## triclinic YZr5O12 (space group P1)
DFT-r2SCAN results
density ρ: 5.77 g cm⁻³
signed distance to the hull of all other phases (positive above): 87 meV atom⁻¹
cohesive energy: 7.29 eV atom⁻¹